First-principles data

Cu2O4Sr3 (space group #63); r2SCAN; net magnetic moment μ 0.0 μB per atom